First-principles data

Q: What does mBEEF give for cubic chromium carbide CrC (space group Fm$\bar{3}$m, No. 225)?
A: The net spin moment is 0.96 μB/atom.

Q: What does HSE give for tetragonal iron oxide FeO$_{2}$ (space group P4$_{2}$nm, No. 102)?
A: The net spin moment is 0.00 μB/atom.

Q: What does HSE give for hexagonal aluminum cobalt germanide AlCo$_{3}$Ge$_{2}$ (space group P6/mmm, No. 191) (on the lattice of SnCo3Ge2)?
A: The net spin moment is 0.22 μB/atom.

Task: estimate the sX-LDA result for CdNiC2O6 (space group R-3) (+1% biaxial strain in the (0001) plane).
Answer: net spin moment 0.20 μB/atom

Task: estimate the HSE12s result for tetragonal zinc cobalt nitride Zn$_{3}$CoN (space group P4/mmm, No. 123) (+2% uniaxial strain along [001]).
Answer: net spin moment 0.44 μB/atom

Q: What does HSE give for tetragonal intermetallic RuCd$_{2}$ (space group P4/mmm, No. 123)?
A: The net spin moment is 0.24 μB/atom.

Task: estimate the GGA-PBEsol result for MgMnNi4Au2N2 (space group I4/mmm) (-3% biaxial strain in the (100) plane, other dimensions held) (remark: not the ground state).
Answer: net spin moment 0.34 μB/atom

Task: estimate the r²SCAN result for Mn3Fe5 (space group R32).
Answer: net spin moment 3.06 μB/atom

Q: What does HSE12s give for trigonal intermetallic CoCu$_{2}$In$_{2}$ (space group P3m1, No. 156) (at 4 GPa) (remark: doubtful: the cell isn't fully relaxed)?
A: The net spin moment is 0.39 μB/atom.

Q: What does DFT-LDA give for tetragonal rubidium manganese fluoride Rb$_{2}$MnF$_{4}$ (space group I4/mmm, No. 139)?
A: The net spin moment is 0.00 μB/atom.

Task: estimate the HSEsol result for orthorhombic Cu$_{2}$SnSiO$_{6}$ (space group Pmm2, No. 25) (remark: not the ground state).
Answer: net spin moment 0.20 μB/atom

Q: What does HSE give for tetragonal intermetallic Co$_{2}$HfV (space group P4/mmm, No. 123)?
A: The net spin moment is 0.81 μB/atom.

Q: What does GGA-PBEsol give for hexagonal titanium arsenide TiAs (space group P$\bar{6}$m2, No. 187) (-3% biaxial strain in the (0001) plane, other dimensions held)?
A: The net spin moment is 0.33 μB/atom.

Task: estimate the WC result for hexagonal intermetallic Fe$_{3}$InSn$_{2}$ (space group P6/mmm, No. 191) (remark: not the ground state).
Answer: net spin moment 0.97 μB/atom

Q: What does GGA-PBEsol give for FeCoB (space group Ima2)?
A: The net spin moment is 0.97 μB/atom.

Task: estimate the OFR2 result for tetragonal intermetallic Co$_{3}$CuAl$_{2}$ (space group P4mm, No. 99) (+1.5% biaxial strain in the (001) plane).
Answer: net spin moment 0.45 μB/atom